| Compound | System | Functional | d_max(Ru-C) within the adsorbate [Å] | Largest C-C bond length inside the adsorbate [Å] | d(C–O) in the adsorbate [Å] |
|---|---|---|---|---|---|
| Ru(chd)(CO) adsorbed on Al/Ru-terminated RuAl(110) | chd: 1,3-cyclohexadiene | rev-vdW-DF2 | 2.23 | 1.54 | 1.24 |